crystal	space group	method	remark	energy of mixing from LiHfRhPb and LiTiRhPb in the F-43m structure [meV/atom]
Li4HfTi3Rh4Pb4	P-43m	ωB97X	doubtful: it includes the strain energy of another functional's geometry	3.735